Computed values

Within SCAN, CdHgSSe (R3m, no. 160) (-3% biaxial strain in the (0001) plane) is found to have an energy relative to the unstrained cell of 14.58 meV/atom and a mean in-plane stress, positive in tension of -2.838 GPa.
Hf3Mo2WC3N3 (P31m, no. 157) (-2% biaxial strain in the (0001) plane) was studied in MACE-MPA-0 (machine-learned potential), where its energy relative to the unstrained cell equals 14.10 meV/atom and its mean in-plane stress, positive in tension equals -10.46 GPa.
hexagonal-diamond Ge (P63/mmc) (+3.6% biaxial strain in the (0001) plane, other dimensions held) was studied in GFN1-xTB (tight binding), where its energy relative to the unstrained cell equals 29.13 meV/atom and its mean in-plane stress, positive in tension equals 4.734 GPa.
Within DFT-r2SCAN, an atomically thin sheet of Tl2O (+1.5% biaxial strain in its plane) is found to have an energy relative to the unstrained cell of 1.886 meV/atom and a mean in-plane stress, positive in tension of 0.681 N/m.
Within non-SCC DFTB (tight binding), SiO2 (P6_222, no. 180) (+1% uniaxial strain along [0001]) is found to have an energy relative to the unstrained cell of 0.398 meV/atom and a uniaxial stress, positive in tension of 0.993 GPa.
Within PET-OMat-S (machine-learned potential), α-Si3N4 (P31c, no. 159) (+1.6% biaxial strain in the (10-10) plane) is found to have an energy relative to the unstrained cell of 7.585 meV/atom and a mean in-plane stress, positive in tension of 7.050 GPa.
AlBNAs (R3m, no. 160) (-2.25% biaxial strain in the (10-10) plane) was studied in PET-OMat-S (machine-learned potential), where its energy relative to the unstrained cell equals 13.89 meV/atom and its mean in-plane stress, positive in tension equals -8.265 GPa.
Within PET-OMat-S (machine-learned potential), TaNb2Ru9 (Cmmm, no. 65) (+0.8% biaxial strain in the (100) plane) is found to have an energy relative to the unstrained cell of 2.768 meV/atom and a mean in-plane stress, positive in tension of 3.651 GPa.
cubic BaTiO3 (Pm-3m) (+1.5% uniaxial strain along [110]) was studied in PET-OMAD-S+D3(BJ) (machine-learned potential), where its energy relative to the unstrained cell equals 2.501 meV/atom and its uniaxial stress, positive in tension equals 4.299 GPa.
Within MACE-MPA-0 (machine-learned potential), LiBaGaP2 (I-4m2, no. 119) (+2% uniaxial strain along [001]) is found to have an energy relative to the unstrained cell of 1.866 meV/atom and a uniaxial stress, positive in tension of 1.399 GPa.
Pb2TiSnO6 (Amm2, no. 38) (+6.75% shear strain between [001] and [010]) was studied in DFT-PBE, where its energy relative to the unstrained cell equals 10.11 meV/atom and its shear stress equals 3.629 GPa.
tetragonal WO3 (P4/ncc, no. 130) (+1.5% uniaxial strain along [110]) was studied in CHGNet 0.3.0 (machine-learned potential) (remark: doubtful), where its energy relative to the unstrained cell equals 4.513 meV/atom and its uniaxial stress, positive in tension equals 6.810 GPa.
Within DFT-PBE, ordered Si0.5Sn0.5 (P6_3mc, no. 186) (+1% uniaxial strain along [1-100]) is found to have an energy relative to the unstrained cell of 0.875 meV/atom and a uniaxial stress, positive in tension of 0.979 GPa.
Within PET-OMAD-S (machine-learned potential), ZrTiSiGe (Pm) (-1.5% biaxial strain in the (001) plane) is found to have an energy relative to the unstrained cell of 5.775 meV/atom and a mean in-plane stress, positive in tension of -3.779 GPa.
Within MACE-MPA-0 (machine-learned potential), LaLuO3 (P3m1, no. 156) (-0.8% biaxial strain in the (0001) plane) is found to have an energy relative to the unstrained cell of 1.462 meV/atom and a mean in-plane stress, positive in tension of -2.025 GPa.
A sheet of MoO3 (+2.25% biaxial strain in its plane) was studied in PET-OMAD-S (machine-learned potential), where its energy relative to the unstrained cell equals 8.089 meV/atom and its mean in-plane stress, positive in tension equals 3.002 N/m.